Simulation summary

4H-Au [P63/mmc], started as P63/mmc | GGA-PBEsol (remark: doubtful) | Fermi-surface average of v_F 12.99 10⁵ m/s | energy relative to fcc 1.03 meV atom⁻¹
L10 CuAu, -2.4% [001] uniaxial strain, lateral dimensions fixed | WC (remark: doubtful) | Fermi-surface average of v_F 9.380 10⁵ m/s
Al2CuAg [R3m] | r²SCAN (remark: doubtful) | Fermi-surface average of v_F 7.900 10⁵ m/s
In3Ga [I4/mmm] | GGA-PBEsol (remark: doubtful) | Fermi-surface average of v_F 13.63 10⁵ m/s
AlAgTa2 [I4/mmm] | LDA (remark: doubtful) | Fermi-surface average of v_F 4.293 10⁵ m/s
PdV [P4/nmm], using the TaPd cell parameters | SCAN (remark: doubtful) | Fermi-surface average of v_F 2.371 10⁵ m/s
Sn2CaSb [P4/mmm], -1.5% equibiaxial strain in (001) | LDA (remark: doubtful) | Fermi-surface average of v_F 7.706 10⁵ m/s | ΔE vs. the undeformed cell 3.685 meV atom⁻¹
AlMgSr2 [P4mm] | HISS | Fermi-surface average of v_F 5.060 10⁵ m/s
BaSrLi [I4mm] | r²SCAN+rVV10 (remark: doubtful) | Fermi-surface average of v_F 2.822 10⁵ m/s
InSn [P4/mmm] | HSE12s (remark: doubtful) | Fermi-surface average of v_F 12.99 10⁵ m/s
ZnMg [R-3m] | HSE06 (remark: doubtful) | Fermi-surface average of v_F 10.22 10⁵ m/s
InZn2Ca [Fm-3m] | HISS+SOC (remark: doubtful) | Fermi-surface average of v_F 10.49 10⁵ m/s
ZnNiPtTi [I-4m2], -0.75% [100] uniaxial strain | LDA | Fermi-surface average of v_F 1.526 10⁵ m/s | ΔE vs. the undeformed cell 0.144 meV atom⁻¹ | longitudinal stress in uniaxial tension (+) or compression (−) -0.502 GPa
AgRuGa [Pmmm] | SOGGA (remark: doubtful) | Fermi-surface average of v_F 5.131 10⁵ m/s
InCuSn2 [P4/mmm], using the Ag2CuIn cell parameters | SCAN (remark: doubtful) | Fermi-surface average of v_F 11.78 10⁵ m/s
GaIr2Mn [P4/mmm] | r²SCAN-L (remark: doubtful) | Fermi-surface average of v_F 2.656 10⁵ m/s